1. Ti$_{3}$NbCo$_{8}$ [Cm, monoclinic], Zr at the Ti position (next to 12 Co and 4 Ti), 1 in 9: HISS near-Fermi-level density of states (DOS, window half-width ≈ 0.4 eV) 0.790 states/eV per atom
2. RuCrO4 (ruthenium chromium oxide) [#65]: DFT (r2SCAN) volume 10.1 Å³/atom
3. Ga$_{2}$NP [P$\bar{4}$m2, tetragonal], neutral Ga vacancy (next to 4 P), 32-atom cell, from the pure elements: PET-OMat-S (machine-learned potential) defect formation energy 3.02 eV
4. InGa4PSb4 [R3m], (11-20) surface, 4.3 Å film: DFT (r2SCAN) average nearest-neighbour interatomic distance 2.538 Å, distance between the top and bottom atomic planes of the slab 3.226 Å, shortest nearest-neighbor distance 2.291 Å
5. Ga3B2P3Sb2 [R3m]: MACE-MPA-0 (machine-learned potential) ΔH$_{f}$ 0.02 eV/atom
6. Fe5Co6Ge [Immm]: DFT-PBEsol ΔH$_{f}$ -0.08 eV/atom
7. Rh$_{5}$Sn [Cmmm, orthorhombic], (010) facet, 11.6 Å film: DFT (r2SCAN) average nearest-neighbour interatomic distance 2.692 Å, distance between the top and bottom atomic planes of the slab 9.575 Å, shortest nearest-neighbor distance 2.665 Å
8. U$_{2}$W [I4/mmm, tetragonal], (100) facet, 5.1 Å film: DFT-PBEsol work function 3.32 eV
9. Ag$_{5}$Cu$_{2}$ [C2/m, monoclinic]: DFT-PBEsol near-Fermi-level density of states (DOS, window half-width ≈ 0.2 eV) 0.271 states/eV per atom
10. TaNi$_{2}$Te$_{2}$ [Pnma, orthorhombic], nanosheet, 1 layer: rVV10 ΔH$_{f}$ -0.23 eV/atom
11. TaMo6 [R-3], (11-20) surface, 5.9 Å film: hybrid DFT (HSE06) theoretical band gap E$_{g}$ 0.00 eV
12. Li$_{2}$TlCl$_{3}$ [Immm, orthorhombic], (010) facet, 10.2 Å film: DFT (r2SCAN) theoretical band gap E$_{g}$ 4.47 eV
13. B11 TiAg, Pb at the Ti position, 1 in 16: r²SCAN+SOC near-Fermi-level density of states (DOS, window half-width ≈ 0.4 eV) 0.540 states/eV per atom
14. PdSn [P6$_{3}$/mmc, hexagonal], (10$\bar{1}$0) facet, 7.1 Å film: r²SCAN+rVV10 E$_{surf}$ 1.19 J/m^2
15. CsK$_{2}$Cl$_{3}$ [Immm, orthorhombic], (010) facet, 9.8 Å film: HSE12 ionization energy 7.13 eV
16. SnGeO$_{4}$ [Pmmm, orthorhombic], (001) facet, 9.8 Å film: HISS theoretical band gap E$_{g}$ 3.56 eV
17. MgSc3Fe2 [P4/mmm]: PBEsol+DMFT long-time d-shell moment in the paramagnet (maximum over sites) 0.411 μB, maximum instantaneous local moment of a d shell 1.722 μB, quasiparticle mass enhancement factor m*/m$_{b}$ 1.340
18. Ca$_{3}$Pd$_{2}$Sn$_{3}$ [C2/m, monoclinic], (010) facet, 11.5 Å film: DFT (r2SCAN) E$_{surf}$ 1.14 J/m^2
19. Zr3Fe [P4/mmm], Zn substituting for Fe, 1 in 8: HSE12 (remark: doubtful) total spin magnetic moment of the cell 4.865 μB
20. rutile tungsten(IV) oxide [P4$_{2}$/mnm, tetragonal]: HSEsol near-Fermi-level density of states (DOS, window half-width ≈ 0.4 eV) 0.181 states/eV per atom
21. Na$_{2}$TiGeO$_{5}$ [P4/nmm, tetragonal], neutral Ti vacancy, 36-atom cell, from the pure elements: hybrid DFT (HSE06) (remark: doubtful: it includes the strain energy of another functional's geometry) defect formation energy 17.27 eV
22. La$_{2}$AsTe [P4/mmm, tetragonal], (110) facet, 15.6 Å film: DFT (r2SCAN) theoretical band gap E$_{g}$ 0.00 eV
23. TaVSi [Pnma, orthorhombic], (001) facet, 7.8 Å film: HSE12s (remark: doubtful: it includes the strain energy of another functional's geometry) E$_{surf}$ 3.24 J/m^2
24. In4GaP4As [Imm2]: MACE-MPA-0 (machine-learned potential) modulus of rigidity (Hill average) 28.31 GPa, polycrystalline Young's modulus (Hill) 74.25 GPa, ν$_{H}$ 0.312, empirically predicted hardness H$_{V}$ 4.274 GPa, longitudinal sound velocity v$_{l}$ (polycrystalline) 4.721 km s⁻¹, transverse elastic wave velocity in the polycrystal 2.470 km s⁻¹